An O atom (bonded to 2 Ga and 1 Zn; 3.59 Å from the defect) at interstitial H (charge +1; as a hydroxyl; nearest metals Ga at 2.4 Å, Ga at 2.5 Å, Ga at 2.6 Å, Zn at 2.9 Å and Zn at 3.1 Å) in a-GaZnO (Ga:Zn = 1:1) was studied in r²SCAN (remark: not checked against measurements; a learned potential made the glass; includes a lasting rearrangement of the glass; without the cell's charged background, about 0.2 eV higher per unit of positive charge; with the core hole its sign may differ), where its initial-state oxygen 1s core-electron binding energy minus its mean value in the film without defects equals -0.12 eV and its change in the atom's initial-state O 1s binding energy on introducing the defect equals 0.02 eV.